DFT results

## rhombohedral Mn3VTiZr [R3m]
r2SCAN results
bulk modulus: 73 GPa

## monoclinic TeS7 [P2_1/c]
r2SCAN+rVV10 results
density: 2.72 g/cm³
energy above competing phases: 26 meV/atom
cohesive energy: 2.98 eV/atom

## hexagonal GaMn3Ti2 [P6_3/mmc]
PBEsol results
shear modulus: 91 GPa
Young's modulus: 238 GPa

## orthorhombic LiSi2N3 [Imm2]
r2SCAN results
volume: 9.6 Å³/atom

## BaBiMnFeO5 [P4/nmm]
r2SCAN+U results
volume: 13.7 Å³/atom

## orthorhombic Ti5As2 [Pnma]
r2SCAN+rVV10 results
density: 5.73 g/cm³
energy above competing phases: 30 meV/atom
cohesive energy: 5.20 eV/atom
states at Fermi level: 0.54 per eV per atom

## monoclinic NiCu3O6 [P2_1/m]
r2SCAN+U results
remark: the magnetic order is undecided
net moment: 0.00 μB/atom

## La2FeS4 [P-1]
r2SCAN+rVV10 results
density: 4.61 g/cm³
energy above competing phases: 57 meV/atom
cohesive energy: 5.58 eV/atom
experiment: La2FeS4 (monoclinic superstructure): density 4.98 g/cm³ (X-ray density, X-ray diffraction)

## Na3AcOs2Si2O12 [Pn-3]
HSE06 results
density: 7.47 g/cm³
energy above competing phases: 179 meV/atom

## orthorhombic SnHgK2 [Cmcm]
r2SCAN+rVV10 results
density: 4.53 g/cm³
cohesive energy: 1.83 eV/atom

## monoclinic NbAl2O5 [P2_1/c]
r2SCAN results
energy of formation: -3.03 eV/atom

## orthorhombic Ge2SiS6 [I2_12_12_1]
r2SCAN+rVV10 results
calculated least direct gap: 3.09 eV